Computed values

rhombohedral RbNa₂Cu₃As₂ (#166) / r²SCAN shifted to the HSE06 gap / calculated onset above band gap 0.01 eV / onset of direct absorption at 10 per μm 1.91 eV / direct absorption at 589 nm 18 per μm / efficiency of an ideal solar cell 0.5 μm thick by direct absorption 32.6 %